Calculated properties

## cubic AsB, (110)-oriented surface, t_film = 11.8 Å
r2SCAN results
surface energy γ: 1.6 J/m²